ordered Hf0.5Zr0.5O2 [Pc], complex of a nitrogen substitutional on oxygen and an yttrium substitutional on hafnium, polar orthorhombic phase, alternating Hf and Zr (001) planes, +3 charge state, 3-fold coordinated O site, C1 symmetry by HSE06 at r2SCAN's lattice -> mean distance from N to 2 O neighbours (for the defect's N) 1.329 Å